Computed values

trigonal SnAs4Te7 (P-3m1, no. 164)
functional: r2SCAN+rVV10
shear modulus μ: 24.7 GPa
Young's modulus: 60.5 GPa
ν: 0.22
ρ_calc: 6.34 g/cc
bulk modulus under hydrostatic loading: 32.5 GPa
AU: 2.1

orthorhombic Ir2InB (Imm2, no. 44)
functional: r2SCAN meta-GGA
shear modulus μ: 87.4 GPa
Young's modulus: 232 GPa
ν: 0.33
ρ_calc: 14.9 g/cc
bulk modulus under hydrostatic loading: 224 GPa
AU: 1.1

tetragonal NaTbO2 (I41/amd, no. 141)
functional: r2SCAN meta-GGA
shear modulus μ: 62.1 GPa
Young's modulus: 156 GPa
ν: 0.26
ρ_calc: 6.46 g/cc
bulk modulus under hydrostatic loading: 96.0 GPa
AU: 0.67

orthorhombic Rh6CuGa5 (Cmmm, no. 65)
functional: r2SCAN meta-GGA
shear modulus μ: 88.7 GPa
Young's modulus: 234 GPa
ν: 0.32
ρ_calc: 10.7 g/cc
bulk modulus under hydrostatic loading: 214 GPa
AU: 0.13

monoclinic Ti6TaMo2 (C2/m, no. 12)
functional: r2SCAN meta-GGA
shear modulus μ: 57.9 GPa
Young's modulus: 153 GPa
ν: 0.32
ρ_calc: 7.25 g/cc
bulk modulus under hydrostatic loading: 142 GPa
AU: 0.11

TlBS2 (R-3m)
functional: r2SCAN meta-GGA
shear modulus μ: 11.7 GPa
Young's modulus: 29.7 GPa
ν: 0.27
ρ_calc: 5.42 g/cc
bulk modulus under hydrostatic loading: 21.4 GPa
AU: 3.7

orthorhombic TiWB2 (Amm2, no. 38)
functional: r2SCAN meta-GGA
shear modulus μ: 240 GPa
Young's modulus: 565 GPa
ν: 0.18
ρ_calc: 10.3 g/cc
bulk modulus under hydrostatic loading: 294 GPa
AU: 0.07

TbPdAl (Pnma)
functional: r2SCAN meta-GGA
shear modulus μ: 34.3 GPa
Young's modulus: 92.8 GPa
ν: 0.35
ρ_calc: 8.16 g/cc
bulk modulus under hydrostatic loading: 103 GPa
AU: 0.63

tetragonal Ca2Cu3GaGe4 (P-4m2, no. 115)
functional: r2SCAN meta-GGA
shear modulus μ: 42.5 GPa
Young's modulus: 109 GPa
ν: 0.28
ρ_calc: 5.93 g/cc
bulk modulus under hydrostatic loading: 83.8 GPa
AU: 0.05

orthorhombic MgPt2In2 (Pmmn, no. 59)
functional: r2SCAN meta-GGA
shear modulus μ: 25.2 GPa
Young's modulus: 70.3 GPa
ν: 0.40
ρ_calc: 11 g/cc
bulk modulus under hydrostatic loading: 113 GPa
AU: 4.6

rhombohedral SrSn4(PO4)6 (R-3, no. 148)
functional: r2SCAN meta-GGA
shear modulus μ: 51.3 GPa
Young's modulus: 124 GPa
ν: 0.20
ρ_calc: 4.02 g/cc
bulk modulus under hydrostatic loading: 65.3 GPa
AU: 0.58

GaAlCrF6 (C2)
functional: r2SCAN+U
shear modulus μ: 12.3 GPa
Young's modulus: 32.7 GPa
ν: 0.33
ρ_calc: 3.24 g/cc
bulk modulus under hydrostatic loading: 26.5 GPa
AU: 1.3

monoclinic La2Ti3O9 (P21, no. 4)
functional: r2SCAN meta-GGA
shear modulus μ: 29.8 GPa
Young's modulus: 79.9 GPa
ν: 0.34
ρ_calc: 4.75 g/cc
bulk modulus under hydrostatic loading: 78.4 GPa
AU: 2.6

LiMgAuSn (F-43m)
functional: r2SCAN meta-GGA
shear modulus μ: 20.0 GPa
Young's modulus: 54.9 GPa
ν: 0.37
ρ_calc: 7.92 g/cc
bulk modulus under hydrostatic loading: 70.7 GPa
AU: 12

monoclinic RuIrTe4 (P2/m, no. 10)
functional: r2SCAN meta-GGA
shear modulus μ: 56.0 GPa
Young's modulus: 144 GPa
ν: 0.29
ρ_calc: 9.36 g/cc
bulk modulus under hydrostatic loading: 113 GPa
AU: 0.36

tetragonal Ca5Sn2Bi (I4/mcm, no. 140)
functional: r2SCAN meta-GGA
shear modulus μ: 27.4 GPa
Young's modulus: 65.5 GPa
ν: 0.20
ρ_calc: 4.22 g/cc
bulk modulus under hydrostatic loading: 35.1 GPa
AU: 0.27

triclinic C7H6N6O6 (P-1, no. 2)
functional: r2SCAN+rVV10
shear modulus μ: 7.9 GPa
Young's modulus: 21.0 GPa
ν: 0.33
ρ_calc: 1.88 g/cc
bulk modulus under hydrostatic loading: 18.2 GPa
AU: 3.5

monoclinic Sr2PtGe2 (C2/m, no. 12)
functional: r2SCAN meta-GGA
shear modulus μ: 30.1 GPa
Young's modulus: 76.5 GPa
ν: 0.27
ρ_calc: 6.63 g/cc
bulk modulus under hydrostatic loading: 53.5 GPa
AU: 0.43

tetragonal BaZn2GaSn (I4mm, no. 107)
functional: r2SCAN meta-GGA
shear modulus μ: 28.4 GPa
Young's modulus: 71.8 GPa
ν: 0.26
ρ_calc: 6.37 g/cc
bulk modulus under hydrostatic loading: 50.7 GPa
AU: 0.08

PtCuZn2 (I4/mmm)
functional: r2SCAN meta-GGA
shear modulus μ: 46.6 GPa
Young's modulus: 128 GPa
ν: 0.37
ρ_calc: 12.1 g/cc
bulk modulus under hydrostatic loading: 164 GPa
AU: 1.7

monoclinic CuSeO3 (P21/m, no. 11)
functional: r2SCAN+rVV10
shear modulus μ: 15.0 GPa
Young's modulus: 38.3 GPa
ν: 0.27
ρ_calc: 4.61 g/cc
bulk modulus under hydrostatic loading: 27.0 GPa
AU: 3.7

triclinic C10H24Mn2O14 (P-1, no. 2)
functional: r2SCAN+rVV10
shear modulus μ: 11.7 GPa
Young's modulus: 30.5 GPa
ν: 0.30
ρ_calc: 1.85 g/cc
bulk modulus under hydrostatic loading: 19.8 GPa
AU: 4.1

monoclinic Sr3CaMg (C2/m, no. 12)
functional: r2SCAN meta-GGA
shear modulus μ: 6.6 GPa
Young's modulus: 17.3 GPa
ν: 0.31
ρ_calc: 2.36 g/cc
bulk modulus under hydrostatic loading: 14.8 GPa
AU: 9.7

rhombohedral Y2CoAl3 (R-3m, no. 166)
functional: r2SCAN meta-GGA
shear modulus μ: 61.3 GPa
Young's modulus: 149 GPa
ν: 0.21
ρ_calc: 4.63 g/cc
bulk modulus under hydrostatic loading: 85.9 GPa
AU: 0.00